{"formula": "ZnLa₂O₄", "sg": "Pnma, no. 62", "xc": "a fit to the RPA's screening (on r2SCAN's bands)", "inverse screening length [Å⁻¹]": 1.34}